Calculated properties

| formula | space group | system | functional | result |
|---|---|---|---|---|
| TaNb2Cr2Mo | Cmmm | +2.4% biaxial strain in the (010) plane | CHGNet 0.3.0 (machine-learned potential) | average volume per atom 16.1 Å³/atom |
| GeN2Zn | I-42d | - | PBEsol | static relative permittivity 10.6 |